According to GGA-PBEsol, an SnS-type monolayer of SiS (relaxed from a polar start) (remark: not checked against measurements; another form is lower than the polar one) has an in-plane lattice constant along armchair of 4.555 Å, a lattice constant along the zigzag direction of 3.313 Å, a vertical distance between the topmost and bottommost atoms of 2.45 Å and a polar displacement of the metal atoms along the armchair direction of 0.716 Å.